DFT results

Calculations on O1 S1 Sc2 Zr6 (Fm3̄m) with HSE06 (remark: doubtful: it includes the strain energy of another functional's geometry) yield a mixing enthalpy with respect to Pm3̄m ScZr₃O and Pm3̄m ScZr₃S of -78.77 meV per atom.